monoclinic Hf0.5Zr0.5O2 (P21/c) with 3.12% of its metal sites occupied by Ge and 3.12% of its O sites empty, the vacancies being uncompensated, stress-free, one quasi-random Zr16Hf15GeO62 cell by r2SCAN+rVV10 -> Born effective charge Z* of Ge (average) 1.00 e, Born effective charge Z* of Hf (average) 5.17 e, Born effective charge Z* of Zr (average) 5.27 e, Born effective charge Z* of O (average) -2.63 e
monoclinic (P21/c) Hf0.5Zr0.5O2 with Ge on 6.25% of the cation sites and uncompensated vacancies on 3.12% of the O sites, stress-free, one quasi-random Hf15Zr15Ge2O62 cell by r2SCAN+rVV10 -> Born effective charge Z* of Ge (average) 2.90 e, Born effective charge Z* of Hf (average) 5.19 e, Born effective charge Z* of Zr (average) 5.26 e, Born effective charge Z* of O (average) -2.62 e
tetragonal (P42/nmc) HfO2 with Ge on 25% of the cation sites, stress-free, one quasi-random Hf24Ge8O64 cell by r2SCAN+rVV10 (remark: the tetragonal cell is distorted, and is tetragonal only on average; the cell is held, and may deform if free) -> Born effective charge Z* of Ge (average) 4.17 e, Born effective charge Z* of Hf (average) 5.16 e, Born effective charge Z* of O (average) -2.45 e
polar o-Hf0.5Zr0.5O2 with 6.25% of the cations replaced by Ge, (111) film at 0% biaxial strain, one quasi-random Hf15Zr15Ge2O64 cell by r2SCAN+rVV10 -> Born effective charge Z* of Ge (average) 4.43 e, Born effective charge Z* of Hf (average) 5.24 e, Born effective charge Z* of Zr (average) 5.31 e, Born effective charge Z* of O (average) -2.61 e